Sc2SbS [Pnma]
functional: r2SCAN meta-GGA
magnetic moment: 0.00 Bohr magnetons per atom

Hf3GeSi5(011) slab [Cmcm]
functional: r2SCAN meta-GGA
work function φ: 4.56 eV

h-BN-type ZnO [P63/mmc]
functional: HSE06 hybrid DFT
formation enthalpy: -1.48 eV atom⁻¹
experimental value: ZnO (wurtzite, P63mc): formation enthalpy -348.5 kJ/mol, or -1.806 eV/atom (298 K)

double perovskite Ba2MgWO6 [Fm-3m]
functional: r2SCAN meta-GGA
weighted surface energy of the Wulff shape: 1.18 J/m²
dominant facet family's share of the equilibrium crystal shape (ECS) area: 45 %
flatness of the Wulff construction: 1
particle elongation (Gibbs–Wulff construction): 1
Wadell sphericity of the Wulff polyhedron: 0.97
formation energy E_f of 5 nm NPs: -2.887 eV atom⁻¹

ordered Hg0.8Cd0.2Te [P21]
functional: r²SCAN+rVV10
calculated density: 6.88 g/cc
formation energy with respect to competing phases: 43 meV per atom
cohesive energy E_c: 1.87 eV atom⁻¹

GaAlO3 [Pna21]
functional: r2SCAN meta-GGA
static ε_r: 13.1

Ca3OBr6 [P-3]
functional: r²SCAN+rVV10
volume: 29.9 Å³ per atom

CaCd2Zn3 [Cmmm]
functional: r2SCAN meta-GGA
elastic shear modulus: 36 GPa
elastic modulus: 91 GPa

BAs3N [P1]
functional: HSE06 hybrid DFT
calculated lowest direct bandgap: 2.05 eV
calculated E_g (with SOC): 2.00 eV

Li3VO4 [Pmn21]
functional: r2SCAN meta-GGA
self-trapped electron level depth: 1.97 eV
E_ST (electron): 0.93 eV

Sc2Ge3Br12 [P-3]
functional: HSE06 hybrid DFT
calculated lowest direct bandgap: 3.06 eV
calculated E_g (with SOC): 2.85 eV

AgCo3O6 [Cmcm]
functional: r2SCAN meta-GGA
remark: the magnetic order is undecided
maximum magnetic moment on an individual atom: 0.55 Bohr magnetons
saturation magnetic polarisation J_s: 0.19 T
abs(P(E_F)): 100 %
energy of the lowest non-ferromagnetic order relative to the ferromagnetic state: 0.0 meV per magnetic atom

CaGaSiN3 [Cc], ion: Cu, by: interstitial, directions: 1
functional: a search for hops corrected in HSE06 (with a learned potential, which alone relaxed some or all structures)
remark: here with no correction for the supercell's size
lowest barrier to long-range interstitial Cu migration with the HSE06 hybrid functional: 0.73 eV

Li2C5O5·2H2O [C2/c]
functional: HSE06 hybrid DFT
calculated lowest direct bandgap: 2.46 eV

Rb2MgZn2Si2H10(010) slab [C2/c]
functional: r2SCAN meta-GGA
E_surf: 0.30 J/m²

MoO(PO4) [P4/n]
functional: r²SCAN+U
bulk elastic modulus: 54 GPa

Dy2O3 [Ia-3]
functional: DFT-LDA
calculated density: 8.69 g/cc
formation energy with respect to competing phases: -578 meV per atom
experimental value: density 8300 kg/m³

TbRhAl2 [Cmcm]
functional: r2SCAN meta-GGA
average formation energy E_f for a vacancy set: 1.83 eV

Sr2Si3O8 [P21/c]
functional: HSE06 hybrid DFT
calculated band gap: 6.26 eV

InGeTe [R-3m]
functional: r²SCAN+rVV10
elastic shear modulus: 19 GPa
elastic modulus: 46 GPa

Sc2Os(112) slab [Pnma]
functional: r2SCAN meta-GGA
E_surf: 1.41 J/m²

KNaNb2Te4 [Pnnm]
functional: r²SCAN+rVV10
elastic shear modulus: 32 GPa
elastic modulus: 79 GPa

Ba3Sc2Cu6In2O5 [Pmm2]
functional: DFT (PBEsol)
volume: 16.9 Å³ per atom

Ca2SnTe3 [P-3m1]
functional: HSE06+D3
formation enthalpy: -1.36 eV atom⁻¹

Ba2BiAlO6 [Fm-3m]
functional: r2SCAN meta-GGA
calculated density: 7.50 g/cc
formation energy with respect to competing phases: 27 meV per atom
cohesive energy E_c: 5.15 eV atom⁻¹

Ti2TcFe [P4/mmm]
functional: r2SCAN meta-GGA
calculated density: 7.34 g/cc
formation energy with respect to competing phases: 14 meV per atom
cohesive energy E_c: 5.44 eV atom⁻¹
density of states at the Fermi level: 0.58 per eV per atom

HfTi2WC4(10-12) slab [P63/mmc]
functional: r2SCAN meta-GGA
E_surf: 3.06 J/m²

La2AcS4(001) slab [Cmcm]
functional: DFT (PBEsol)
work function φ: 3.30 eV

Ti3Pt4Sb4 [I-42m]
functional: r²SCAN+rVV10
formation enthalpy: -0.85 eV atom⁻¹

Zn15PtHf16O48(011) slab [P1]
functional: r2SCAN meta-GGA
remark: may be polar
E_surf: 1.50 J/m²

NiAs-type PtBi(21-30) slab
functional: r2SCAN meta-GGA
work function φ: 4.32 eV

X1-La2SiO5, ion: Cu, by: interstitial, directions: 1
functional: HSE06 (on a learned potential's structures, which DFT didn't relax again where its forces were small, with any size correction from that potential's own relaxations, and in HSE06's lattice)
lowest barrier to long-range interstitial Cu migration with the HSE06 hybrid functional: 0.76 eV